First-principles data

At the r2SCAN level, Al4AsP3 (P-43m) shows a hole conductivity effective mass (directional harmonic mean) of 0.335 m_e, a Hill shear modulus of 49.69 GPa, an E_VRH of 125.2 GPa, a highest Gamma-point phonon wavenumber of the calculated cell of 427.3 1/cm, a mixing energy relative to AlP and AlAs in the F-43m structure of 5.273 meV atom⁻¹ and a Hill-averaged Poisson ratio of 0.260.
At the PBEsol level, In5Ga3Te8 (C2) shows a V/N of 29.5 A^3/atom.